[r²SCAN+rVV10 shifted to the HSE06 gap] Sm(NH₂SO₃)₃·H₂O [P1̄, triclinic] (remark: 4f levels left out): direct absorption edge (α = 1 μm⁻¹) = 7.18 eV, computed excess of the optical onset over the energy gap = 0.11 eV, direct absorption edge (α = 10 μm⁻¹) = 8.51 eV, coefficient of direct absorption for 589 nm light = 0.00 per μm, theoretical maximum power conversion efficiency of a 0.5 μm thick solar cell from direct absorption = 0.0 %
[r²SCAN+rVV10 shifted to the HSE06 gap] CsAlBr₄ (cesium aluminum bromide) [Pnma, orthorhombic]: direct absorption edge (α = 1 μm⁻¹) = 5.92 eV, computed excess of the optical onset over the energy gap = 0.29 eV, direct absorption edge (α = 10 μm⁻¹) = 6.49 eV, coefficient of direct absorption for 589 nm light = 0.00 per μm, theoretical maximum power conversion efficiency of a 0.5 μm thick solar cell from direct absorption = 0.0 %
[r²SCAN+rVV10 shifted to the HSE06 gap] CsRb2InI4 [P2/m]: direct absorption edge (α = 1 μm⁻¹) = 3.77 eV, computed excess of the optical onset over the energy gap = 0.06 eV, direct absorption edge (α = 10 μm⁻¹) = 4.15 eV, coefficient of direct absorption for 589 nm light = 0.00 per μm, theoretical maximum power conversion efficiency of a 0.5 μm thick solar cell from direct absorption = 0.3 %
[r²SCAN shifted to the HSE06 gap] CaTi(PO4)2 [C2/c]: direct absorption edge (α = 1 μm⁻¹) = 4.43 eV, computed excess of the optical onset over the energy gap = 0.03 eV, direct absorption edge (α = 10 μm⁻¹) = 4.83 eV, coefficient of direct absorption for 589 nm light = 0.00 per μm, theoretical maximum power conversion efficiency of a 0.5 μm thick solar cell from direct absorption = 0.0 %
[r²SCAN+rVV10 shifted to the HSE06 gap] Sr₂GeS₄ [Ama2, orthorhombic]: direct absorption edge (α = 1 μm⁻¹) = 4.33 eV, computed excess of the optical onset over the energy gap = 0.58 eV, direct absorption edge (α = 10 μm⁻¹) = 4.44 eV, coefficient of direct absorption for 589 nm light = 0.00 per μm, theoretical maximum power conversion efficiency of a 0.5 μm thick solar cell from direct absorption = 0.0 %
[r²SCAN shifted to the HSE06 gap] Rb₂Li₁₄Hf₃O₁₄ [Immm, orthorhombic]: direct absorption edge (α = 1 μm⁻¹) = 6.55 eV, computed excess of the optical onset over the energy gap = 0.18 eV, direct absorption edge (α = 10 μm⁻¹) = 7.11 eV, coefficient of direct absorption for 589 nm light = 0.00 per μm, theoretical maximum power conversion efficiency of a 0.5 μm thick solar cell from direct absorption = 0.0 %
[r²SCAN+rVV10 shifted to the HSE06 gap] Cs₃MgBr₅ [I4/mcm, tetragonal]: direct absorption edge (α = 1 μm⁻¹) = 5.31 eV, computed excess of the optical onset over the energy gap = 0.14 eV, direct absorption edge (α = 10 μm⁻¹) = 6.50 eV, coefficient of direct absorption for 589 nm light = 0.00 per μm, theoretical maximum power conversion efficiency of a 0.5 μm thick solar cell from direct absorption = 0.0 %
[r²SCAN shifted to the HSE06 gap] Ba₂NpO₅ [C2/c, monoclinic]: direct absorption edge (α = 1 μm⁻¹) = 5.11 eV, computed excess of the optical onset over the energy gap = 1.05 eV, direct absorption edge (α = 10 μm⁻¹) = 5.32 eV, coefficient of direct absorption for 589 nm light = 0.00 per μm, theoretical maximum power conversion efficiency of a 0.5 μm thick solar cell from direct absorption = 0.0 %
[r²SCAN+U shifted to the HSE06 gap] SrCrTi(PO₄)₃ [R3c, rhombohedral]: direct absorption edge (α = 1 μm⁻¹) = 3.96 eV, computed excess of the optical onset over the energy gap = 0.05 eV, direct absorption edge (α = 10 μm⁻¹) = 4.90 eV, coefficient of direct absorption for 589 nm light = 0.00 per μm, theoretical maximum power conversion efficiency of a 0.5 μm thick solar cell from direct absorption = 0.0 %
[r²SCAN+rVV10 shifted to the HSE06 gap] C₂H₃KS₃ [P2₁/c, monoclinic]: direct absorption edge (α = 1 μm⁻¹) = 3.52 eV, computed excess of the optical onset over the energy gap = 0.25 eV, direct absorption edge (α = 10 μm⁻¹) = 3.81 eV, coefficient of direct absorption for 589 nm light = 0.00 per μm, theoretical maximum power conversion efficiency of a 0.5 μm thick solar cell from direct absorption = 1.3 %
[r²SCAN shifted to the HSE06 gap] Na₄Y₃AsS₈ [R3̄m, rhombohedral]: direct absorption edge (α = 1 μm⁻¹) = 2.96 eV, computed excess of the optical onset over the energy gap = 0.22 eV, direct absorption edge (α = 10 μm⁻¹) = 3.10 eV, coefficient of direct absorption for 589 nm light = 0.00 per μm, theoretical maximum power conversion efficiency of a 0.5 μm thick solar cell from direct absorption = 4.6 %
[r²SCAN+rVV10 shifted to the HSE06 gap] KS6Br [P-1]: direct absorption edge (α = 1 μm⁻¹) = 3.45 eV, computed excess of the optical onset over the energy gap = 0.24 eV, direct absorption edge (α = 10 μm⁻¹) = 3.75 eV, coefficient of direct absorption for 589 nm light = 0.00 per μm, theoretical maximum power conversion efficiency of a 0.5 μm thick solar cell from direct absorption = 1.3 %
[r²SCAN+U shifted to the HSE06 gap] BaFePuO₆ [P3̄1c, trigonal]: direct absorption edge (α = 1 μm⁻¹) = 2.78 eV, computed excess of the optical onset over the energy gap = 0.06 eV, direct absorption edge (α = 10 μm⁻¹) = 2.82 eV, coefficient of direct absorption for 589 nm light = 0.00 per μm, theoretical maximum power conversion efficiency of a 0.5 μm thick solar cell from direct absorption = 7.2 %
[r²SCAN shifted to the HSE06 gap] Al₂CO (aluminium monoxycarbide) [Pna2₁, orthorhombic]: direct absorption edge (α = 1 μm⁻¹) = 4.50 eV, computed excess of the optical onset over the energy gap = 0.57 eV, direct absorption edge (α = 10 μm⁻¹) = 4.81 eV, coefficient of direct absorption for 589 nm light = 0.00 per μm, theoretical maximum power conversion efficiency of a 0.5 μm thick solar cell from direct absorption = 0.0 %
[r²SCAN+rVV10 shifted to the HSE06 gap] C₁₂H₁₅CuN₃O₅ [P1̄, triclinic]: direct absorption edge (α = 1 μm⁻¹) = 4.51 eV, computed excess of the optical onset over the energy gap = 0.46 eV, direct absorption edge (α = 10 μm⁻¹) = 5.21 eV, coefficient of direct absorption for 589 nm light = 0.00 per μm, theoretical maximum power conversion efficiency of a 0.5 μm thick solar cell from direct absorption = 0.0 %
[r²SCAN shifted to the HSE06 gap] Na₃NpF₇ [Cm, monoclinic]: direct absorption edge (α = 1 μm⁻¹) = 4.28 eV, computed excess of the optical onset over the energy gap = 0.08 eV, direct absorption edge (α = 10 μm⁻¹) = 7.46 eV, coefficient of direct absorption for 589 nm light = 0.00 per μm, theoretical maximum power conversion efficiency of a 0.5 μm thick solar cell from direct absorption = 0.0 %
[r²SCAN shifted to the HSE06 gap] BiScO3 [Pnma]: direct absorption edge (α = 1 μm⁻¹) = 4.09 eV, computed excess of the optical onset over the energy gap = 0.20 eV, direct absorption edge (α = 10 μm⁻¹) = 4.66 eV, coefficient of direct absorption for 589 nm light = 0.00 per μm, theoretical maximum power conversion efficiency of a 0.5 μm thick solar cell from direct absorption = 0.0 %
[r²SCAN+rVV10 shifted to the HSE06 gap] Rb₂SrCuCl₅ [Cmc2₁, orthorhombic]: direct absorption edge (α = 1 μm⁻¹) = 4.13 eV, computed excess of the optical onset over the energy gap = 0.15 eV, direct absorption edge (α = 10 μm⁻¹) = 5.91 eV, coefficient of direct absorption for 589 nm light = 0.00 per μm, theoretical maximum power conversion efficiency of a 0.5 μm thick solar cell from direct absorption = 0.0 %
[r²SCAN+rVV10 shifted to the HSE06 gap] KGdMgS3 [P21/m]: direct absorption edge (α = 1 μm⁻¹) = 3.97 eV, computed excess of the optical onset over the energy gap = 0.25 eV, direct absorption edge (α = 10 μm⁻¹) = 4.12 eV, coefficient of direct absorption for 589 nm light = 0.00 per μm, theoretical maximum power conversion efficiency of a 0.5 μm thick solar cell from direct absorption = 0.1 %
[r²SCAN+U shifted to the HSE06 gap] RbMnAs2O7 [P-1]: direct absorption edge (α = 1 μm⁻¹) = 3.33 eV, computed excess of the optical onset over the energy gap = 0.30 eV, direct absorption edge (α = 10 μm⁻¹) = 4.45 eV, coefficient of direct absorption for 589 nm light = 0.00 per μm, theoretical maximum power conversion efficiency of a 0.5 μm thick solar cell from direct absorption = 1.8 %
[r²SCAN+rVV10 shifted to the HSE06 gap] Cs2CuCl3 [C2/c]: direct absorption edge (α = 1 μm⁻¹) = 4.49 eV, computed excess of the optical onset over the energy gap = 0.14 eV, direct absorption edge (α = 10 μm⁻¹) = 5.84 eV, coefficient of direct absorption for 589 nm light = 0.00 per μm, theoretical maximum power conversion efficiency of a 0.5 μm thick solar cell from direct absorption = 0.0 %
[r²SCAN+U shifted to the HSE06 gap] FrMn(SeO₄)₂ [C2/m, monoclinic]: direct absorption edge (α = 1 μm⁻¹) = 3.73 eV, computed excess of the optical onset over the energy gap = 0.94 eV, direct absorption edge (α = 10 μm⁻¹) = 3.79 eV, coefficient of direct absorption for 589 nm light = 0.00 per μm, theoretical maximum power conversion efficiency of a 0.5 μm thick solar cell from direct absorption = 0.5 %
[r²SCAN shifted to the HSE06 gap] Li₆MnS₄ [P4₂/nmc, tetragonal]: direct absorption edge (α = 1 μm⁻¹) = 4.24 eV, computed excess of the optical onset over the energy gap = 0.38 eV, direct absorption edge (α = 10 μm⁻¹) = 5.33 eV, coefficient of direct absorption for 589 nm light = 0.00 per μm, theoretical maximum power conversion efficiency of a 0.5 μm thick solar cell from direct absorption = 0.0 %
[r²SCAN shifted to the HSE06 gap with spin–orbit coupling] K₂SrPa₂O₇ [I4/mmm, tetragonal]: direct absorption edge (α = 1 μm⁻¹) = 5.15 eV, computed excess of the optical onset over the energy gap = 0.47 eV, direct absorption edge (α = 10 μm⁻¹) = 5.97 eV, coefficient of direct absorption for 589 nm light = 0.00 per μm, theoretical maximum power conversion efficiency of a 0.5 μm thick solar cell from direct absorption = 0.0 %